Computed values

According to PBEsol ΔSCF on r²SCAN+rVV10 geometries, a C atom (bonded to 3 H and O; one of 4 alike) of intact adsorbed Ti(OMe)4 on clean Si(100)-p(2×2) with buckled dimers (adsorbate coverage of 0.85 per nm²) (remark: not checked against measurements; less sure, as electrons probably drifted into a level that the hole pulls down) has a core-level C 1s binding-energy shift (relative to C bonded to 3 H and O in gaseous Ti(OMe)4) of -0.15 eV.
According to r²SCAN ΔSCF on r²SCAN+rVV10 geometries, a C atom (bonded to H and 2 C, and to Ru of the surface; one of 4 alike) of intact adsorbed benzaldehyde on Ru(0001) slab with an ordered (2×2) overlayer of O adatoms in threefold hcp positions (¼ monolayer) (adsorbate coverage of 0.99 per nm²) (remark: not checked against measurements; a bond of the surface opens) has a core-level C 1s binding-energy shift (relative to C bonded to H and 2 C in gaseous benzaldehyde, 1.38 and 1.40 Å from its heavy neighbours, after adding the adsorbate-free surface's work function) of -1.52 eV, an initial-state part of the C 1s shift (relative to C bonded to H and 2 C in gaseous benzaldehyde, 1.38 and 1.40 Å from its heavy neighbours, after adding the adsorbate-free surface's work function) of 1.18 eV and a final-state (screening) part of the C 1s shift (relative to C bonded to H and 2 C in gaseous benzaldehyde, 1.38 and 1.40 Å from its heavy neighbours, after adding the adsorbate-free surface's work function) of -2.70 eV.
At the HSE06 ΔSCF on r²SCAN+rVV10 geometries level, a C atom (in C2H4O; bonded to H, O and C, and to O of the surface) of reacted MeCHO (inserted into a surface Si-O bond) on amorphous SiO2 surface at a coverage of 4.1 OH per nm² (adsorbate coverage of 0.69 per nm²) (remark: not checked against measurements; one small patch, and a learned potential made the glass; the surface is metastable, as it has a lower form; other products may be lower) shows a core-level C 1s binding-energy shift (relative to C bonded to H, O and C in gaseous MeCHO) of 0.06 eV.
According to PBEsol ΔSCF on r²SCAN+rVV10 geometries, a C atom (in C6H6, which has no bond to the surface; bonded to H and 2 C; one of 6 alike) of reacted (benzene)(1,3-cyclohexadiene)ruthenium (split into C6H8Ru (on Mo and O) and C6H6 (with no bond to the surface)) on Mo(110), with half a layer of O in threefold hollows (2×1) (coverage 0.89 per nm²) (remark: not checked against measurements; other products may be lower; a charge-transfer final state, so the main line may lie higher) has a core-level C 1s binding-energy shift (relative to C bonded to H, 2 C and Ru in gaseous Ru(C6H6)(chd), 1.41, 1.42 and 2.21 Å from its heavy neighbours, after adding the adsorbate-free surface's work function) of -1.07 eV.
According to r²SCAN ΔSCF on r²SCAN+rVV10 geometries, a C atom (bonded to 3 H and N; one of 6 alike) of intact adsorbed SiH(NMe2)3 on bare Ir(111) (coverage 0.98 per nm²) (remark: not checked against measurements; at best metastable, as a reacted form is lower) has a ΔEB(C 1s) relative to gas-phase 3DMAS (C bound to 3 H and N), with Φ of the adsorbate-free surface added to the adsorbate's EB of -0.31 eV, an initial-state part of the C 1s shift (relative to C bonded to 3 H and N in gaseous SiH(NMe2)3, after adding the adsorbate-free surface's work function) of 1.78 eV and a final-state (screening) part of the C 1s shift (relative to C bonded to 3 H and N in gaseous SiH(NMe2)3, after adding the adsorbate-free surface's work function) of -2.09 eV.
At the r²SCAN ΔSCF on r²SCAN+rVV10 geometries level, a C atom (in C8H10O2Ru; bonded to O and Ru, and to 3 W of the surface; C-O 1.38 Å, C-Ru 2.10 Å, C-surface W 2.05 to 2.33 Å) of reacted tricarbonyl(2,3-dimethylbutadiene)ruthenium (split into C8H10O2Ru (on W) and CO (on W)) on adsorbate-free W (110) facet (adsorbate coverage of 0.88 per nm²) (remark: not checked against measurements; other products may be lower) shows a C 1s CLS with the bare-surface work function added, vs. gaseous Ru(dmbd)(CO)3 (C site bonded to O and Ru) of -3.71 eV, an initial-state part of the C 1s shift (relative to C bonded to O and Ru in gaseous Ru(dmbd)(CO)3, after adding the adsorbate-free surface's work function) of -0.22 eV and a final-state (screening) part of the C 1s shift (relative to C bonded to O and Ru in gaseous Ru(dmbd)(CO)3, after adding the adsorbate-free surface's work function) of -3.49 eV.
According to r²SCAN ΔSCF on r²SCAN+rVV10 geometries, a C atom (bonded to 3 H and N; one of 8 alike) of intact adsorbed Hf(NMe2)4 on amorphous HfO2 with 6.7 OH per nm² (coverage 0.84 per nm²) (remark: not checked against measurements; one small patch, and a learned potential made the glass; at best metastable, as a reacted form is lower; a bond of the surface opens) has a C 1s XPS chemical shift vs. C bonded to 3 H and one N in gaseous tetrakis(dimethylamido)hafnium of -0.69 eV, an initial-state contribution to the C 1s core-level shift relative to C bonded to 3 H and N in gas-phase Hf(NMe2)4 of 0.06 eV and an electronic relaxation contribution to the carbon 1s core-electron binding energy shift relative to C bound to 3 H and N in gas-phase Hf[N(CH3)2]4 of -0.75 eV.
According to HSE06 ΔSCF on r²SCAN+rVV10 geometries, a C atom (in C9H24HfN3; bonded to 2 H, N and C; C-N 1.49 Å, C-C 1.52 Å; one of 2 alike) of the adsorbed product of the step Hf(NEtMe)4 → Hf(NEtMe)3* + NEtMe* on clean (0001)-oriented α-Al2O3 surface (adsorbate coverage of 0.73 per nm²) (remark: not checked against measurements; the product may have lower forms) has a shift in C 1s core binding energy relative to carbon attached to 2 H, N and another C in Hf(NMeEt)4 gas of -0.05 eV.
At the r²SCAN ΔSCF on r²SCAN+rVV10 geometries level, a C atom (bonded to H and 2 C, and to Ru and Al of the surface; one of 2 alike) of intact adsorbed (benzene)(1,3-cyclohexadiene)ruthenium on pristine RuAl(110) (adsorbate coverage of 1.00 per nm²) (remark: not checked against measurements; partly dissociated, with a bond stretched by over 18%; at best metastable, as a reacted form is lower) shows a core-level C 1s binding-energy shift (relative to C bonded to H, 2 C and Ru in gaseous Ru(C6H6)(chd), 1.41, 1.42 and 2.24 Å from its heavy neighbours, after adding the adsorbate-free surface's work function) of -1.17 eV, an initial-state part of the C 1s shift (relative to C bonded to H, 2 C and Ru in gaseous Ru(C6H6)(chd), 1.41, 1.42 and 2.24 Å from its heavy neighbours, after adding the adsorbate-free surface's work function) of 1.20 eV and a final-state (screening) part of the C 1s shift (relative to C bonded to H, 2 C and Ru in gaseous Ru(C6H6)(chd), 1.41, 1.42 and 2.24 Å from its heavy neighbours, after adding the adsorbate-free surface's work function) of -2.37 eV.
According to PBEsol ΔSCF on r²SCAN+rVV10 geometries, a C atom (bonded to H and 2 C; one of 3 alike) of intact adsorbed pyridine on bare Si0.5Ge0.5(100), with buckled dimers (p(2×2)) (coverage 0.82 per nm²) (remark: not checked against measurements; one random arrangement of the alloy; less sure, as electrons probably drifted into a level that the hole pulls down) has a core-level C 1s binding-energy shift (relative to C bonded to H and 2 C in gaseous pyridine, 1.39 and 1.39 Å from its heavy neighbours) of -0.46 eV.